Within RPBE, Ru solute diffusion along the fcc-Ir Σ7 (321)/[-111] symmetric tilt GB (remark: the same calculation in r2SCAN missed its lab check; not relaxed in its magnetic state) is found to have a segregation energy from its most stable site in bulk Ir (negative if bound) of -0.02 eV.
Within LAK on r2SCAN geometries, an O atom (bonded to 2 In and 2 Zn; 2.59 Å from the defect) at an O vacancy holding one H (charge +1; as H on metal; the missing O was bonded to 2 In and 2 Zn; nearest metals Zn at 1.9 Å, In at 2.1 Å, In at 2.2 Å, Zn at 2.7 Å and Zn at 3.4 Å) in amorphous indium-zinc oxide (1:2 In:Zn) (remark: such values missed their lab check; a learned potential made the glass; includes a lasting rearrangement of the glass) is found to have a quadrupole coupling C_Q of ¹⁷O of -1.93 MHz.
HCHO adsorbed on the (100) facet of NiAl with Al as the terminating layer was studied in detailed balance with unit sticking on r2SCAN+rVV10//rev-vdW-DF2 (remark: the same calculation in rev-vdW-DF2 missed its lab check on binding energies), where its log10 of the desorption rate constant in s⁻¹ (200 °C) equals -13.4, its log10 of the desorption rate constant in s⁻¹ (300 °C) equals -8.0 and its log10 of the desorption rate constant in s⁻¹ (400 °C) equals -4.3.
A Si atom (in SiH3; bonded to 3 H, and to 3 Ni of the surface) of the adsorbed product of the step SiH4 → SiH3* + H* on clean Ni(111) (at a coverage of 1.20/nm²) was studied in PBEsol ΔSCF on r2SCAN+rVV10 geometries (remark: not checked against measurements; the product may have lower forms), where its core-level Si 2p3/2 binding-energy shift (relative to Si bonded to 4 H in gaseous SiH4, after adding the adsorbate-free surface's work function) equals -1.98 eV.